Simulation summary

With HSE06, we obtain for YLaRu₂Sn₂ (space group P4mm) (lattice parameters set to CaLaRu₂Sn₂ values) a density of states within about 0.2 eV of the Fermi level of 0.514 states/eV per atom.
Calculations on Lu5C (space group R-3m) (on the lattice of Sc5C) with PBEsol yield a density of states within about 0.2 eV of the Fermi level of 0.899 states/eV per atom.
With HSE06, we obtain for Ta₂Co (space group I4/mcm) ((110) biaxial strain, ε = -1%) (remark: doubtful: the average over energy may be far from the value at the Fermi level itself, and can even change the other way) a density of states within about 0.2 eV of the Fermi level of 0.627 states/eV per atom.
With rev-vdW-DF2, we obtain for Ba₂Ag (space group I4/mmm) a density of states within about 0.2 eV of the Fermi level of 1.006 states/eV per atom, a mean Fermi velocity of 3.868 10⁵ m/s, a shear modulus (Hill average) of 9.85 GPa, a Young's modulus (Hill average) of 24.62 GPa, an elastic constant C11 of 33.49 GPa and an elastic constant C12 of 9.63 GPa.
Calculations on MnAg₂AuS₄ (space group I4̄2m) ((001) biaxial strain, ε = +1%) with LDA yield a density of states within about 0.2 eV of the Fermi level of 0.451 states/eV per atom, a spin polarisation near the Fermi level of 63.03 % and a largest spin moment on one atom of 2.247 μB.
Calculations on Pd₄GeSi (space group P4mm) with PBEsol yield a density of states within about 0.2 eV of the Fermi level of 0.173 states/eV per atom, a shear modulus (Hill average) of 50.56 GPa, a Young's modulus (Hill average) of 138.7 GPa, an elastic constant C11 of 215.1 GPa, an elastic constant C12 of 167.2 GPa and an elastic constant C13 of 133.3 GPa.
With HSE06, we obtain for Zr₃Si (space group I4/mmm) a density of states within about 0.2 eV of the Fermi level of 0.633 states/eV per atom and a mean Fermi velocity of 4.360 10⁵ m/s.
Calculations on NbRu3 (space group P63/mmc) (on the lattice of WRu3) with r2SCAN yield a density of states within about 0.2 eV of the Fermi level of 1.275 states/eV per atom.
Calculations on Zr2AgAl (space group I4/mmm) with rev-vdW-DF2 yield a density of states within about 0.2 eV of the Fermi level of 0.896 states/eV per atom and a mean Fermi velocity of 3.927 10⁵ m/s.
With HSE06, we obtain for TaRh₂Al₃ (space group P4mm) (lattice parameters set to TaAg₂Al₃ values) (remark: doubtful: a control may not isolate what it is meant to, or may not be quite as described) a density of states within about 0.2 eV of the Fermi level of 0.348 states/eV per atom.
Calculations on Zr2Ni2GeSi (space group P4mm) with r2SCAN+rVV10 yield a density of states within about 0.2 eV of the Fermi level of 0.518 states/eV per atom.
With BEEF-vdW, we obtain for Sc2CAs (space group P63/mmc) a density of states within about 0.2 eV of the Fermi level of 0.257 states/eV per atom.
Calculations on AuSn₂Sb (space group R3̄m) with HSE06 yield a density of states within about 0.2 eV of the Fermi level of 0.410 states/eV per atom and a mean Fermi velocity of 10.67 10⁵ m/s.
Calculations on Nb2Ga (space group P-62m) (on the lattice of Nb2Si) with HSE06 yield a density of states within about 0.2 eV of the Fermi level of 0.414 states/eV per atom.
Calculations on Ta₂W₃CN₄ (space group P3m1) with LDA yield a density of states within about 0.2 eV of the Fermi level of 0.358 states/eV per atom.
With HSE06, we obtain for Ca2Ga3Si (space group Cm) a density of states within about 0.2 eV of the Fermi level of 0.308 states/eV per atom.
With HSE06, we obtain for V₂Mo (space group Fmmm) a density of states within about 0.2 eV of the Fermi level of 0.828 states/eV per atom and a mean Fermi velocity of 5.524 10⁵ m/s.
With r2SCAN+rVV10, we obtain for PtSnTe₃S (space group P3m1) (-0.5% uniaxial deformation along [112̄0]) a density of states within about 0.2 eV of the Fermi level of 0.342 states/eV per atom, an energy relative to the unstrained cell of 0.105 meV/atom and a uniaxial stress, positive in tension of -0.304 GPa.
With LDA, we obtain for iron digermanide (space group I4/mcm) ((110) biaxial strain, ε = +1.6%) a density of states within about 0.2 eV of the Fermi level of 0.569 states/eV per atom, a spin polarisation near the Fermi level of -20.44 % and a largest spin moment on one atom of 1.250 μB. In experiments on unstrained FeGe2 (I4/mcm), the ordered moment is 1 μB (for Fe, 4.2 K, approximate).
Calculations on Y2Fe4Si3Ge (space group Amm2) (-1.2% biaxial strain in the (001) plane) with MS1 yield a density of states within about 0.2 eV of the Fermi level of 0.885 states/eV per atom.
Calculations on nickel(II) telluride (space group R3̄m) (+2% strain along [11̄00], no Poisson relaxation) with r2SCAN yield a density of states within about 0.2 eV of the Fermi level of 0.677 states/eV per atom and a mean Fermi velocity of 5.046 10⁵ m/s.
With PBEsol, we obtain for Ir₄Ga₃Ge (space group P4/mmm) a density of states within about 0.2 eV of the Fermi level of 0.308 states/eV per atom, a shear modulus (Hill average) of 72.57 GPa, a Young's modulus (Hill average) of 197.9 GPa, an elastic constant C11 of 424.5 GPa, an elastic constant C12 of 111.1 GPa and an elastic constant C13 of 200.8 GPa.
Calculations on rhombohedral bismuth (space group R3̄m) ((112̄0) biaxial strain, ε = +1.6%) with mBEEF yield a density of states within about 0.2 eV of the Fermi level of 0.084 states/eV per atom, an energy relative to the unstrained cell of 2.456 meV/atom and a mean in-plane stress, positive in tension of 0.946 GPa.
With r2SCAN-L, we obtain for CaLa (space group P3̄m1) a density of states within about 0.2 eV of the Fermi level of 1.562 states/eV per atom and a mean Fermi velocity of 2.319 10⁵ m/s.
Calculations on Cd₅Cu (space group P4/mmm) with LAK yield a density of states within about 0.2 eV of the Fermi level of 0.346 states/eV per atom.
With LDA, we obtain for MnFeB₂ (space group Imm2) a density of states within about 0.2 eV of the Fermi level of 0.684 states/eV per atom and a mean Fermi velocity of 2.603 10⁵ m/s.
With LDA, we obtain for CoCuAl (space group I4mm) (-3.6% strain along [110], no Poisson relaxation) a density of states within about 0.2 eV of the Fermi level of 0.497 states/eV per atom and a mean Fermi velocity of 3.814 10⁵ m/s.
Calculations on InB3Sb2As2 (space group Cm) with rev-vdW-DF2 yield a density of states within about 0.2 eV of the Fermi level of 0.170 states/eV per atom.
With LDA, we obtain for SrNi2Al (space group R-3m) a density of states within about 0.2 eV of the Fermi level of 0.551 states/eV per atom and a mean Fermi velocity of 4.341 10⁵ m/s.
Calculations on TaV₂Mo₃ (space group Cmmm) with r2SCAN yield a density of states within about 0.2 eV of the Fermi level of 0.687 states/eV per atom, a Drude plasma energy (mean over directions) of 7.412 eV and a resistivity times mean free path, ρλ (mean over directions) of 6.884 10⁻¹⁶ Ω m².
Calculations on LuCoBN (space group P4/nmm) (lattice parameters set to YCoBN values) with PBEsol yield a density of states within about 0.2 eV of the Fermi level of 0.250 states/eV per atom.
With PBEsol, we obtain for ZrGaTl₂ (space group I4/mmm) a density of states within about 0.2 eV of the Fermi level of 0.339 states/eV per atom and a mean Fermi velocity of 6.884 10⁵ m/s.